Computed values

According to PBEsol, the MgLaYAg (110) surface (No. 99) (film thickness 10.6 Å) has an electron work function of 3.44 eV. According to HISS+SOC, the LaAlSi<sub>2</sub> (11-20) surface (No. 164) (film thickness 6.2 Å) has an electron work function of 3.85 eV. According to r2SCAN, the Y<sub>5</sub>HfN<sub>6</sub> (010) surface (No. 12) (film thickness 10.1 Å) has an electron work function of 2.79 eV. According to LDA, the (001) surface of Zr6N2O (Pnnm) (14.6 Å film) has an electron work function of 3.26 eV. According to LDA, the (110) surface of TaPd (P4/mmm) (9.8 Å film) has an electron work function of 4.57 eV. According to r2SCAN+D3(BJ)-ATM, Lu<sub>Hf</sub> (12-fold site) in a sheet of HfSTe (1 out of 12) (remark: doubtful) has an electron work function of 5.43 eV. At the vdW-DF level, the Ca<sub>4</sub>Ir (001) surface (No. 141) (film thickness 8.1 Å) shows an electron work function of 1.64 eV. At the HISS level, the (110) surface of Rh4Cu (I4/m) (8.4 Å film) shows an electron work function of 4.50 eV. According to r2SCAN, the ZrAuGa (110) surface (No. 216) (film thickness 17.6 Å) has an electron work function of 3.97 eV. According to PBEsol, the (10-11) surface of Y4Rh2Au (R-3m) (4.1 Å film) has an electron work function of 2.43 eV. According to HSE06, the PtNi<sub>5</sub>Al<sub>6</sub> (010) surface (No. 65) (film thickness 12.3 Å) has an electron work function of 4.88 eV. According to HSE03+SOC, the CaTaN<sub>2</sub> (10-10) surface (No. 166) (film thickness 5.4 Å) has an electron work function of 3.74 eV. According to HSE06, the Ag<sub>5</sub>Cu<sub>4</sub> (10-10) surface (No. 157) (film thickness 8.3 Å) has an electron work function of 4.07 eV. At the HSE06 level, the Ba<sub>2</sub>As (110) surface (No. 225) (film thickness 13.6 Å) shows an electron work function of 2.39 eV. At the PBEsol level, the Zr<sub>3</sub>C (11-20) surface (No. 166) (film thickness 9.7 Å) shows an electron work function of 3.21 eV. According to HSE06, the Hf<sub>2</sub>AlN MAX phase (10-10) surface (film thickness 13.7 Å) has an electron work function of 3.87 eV.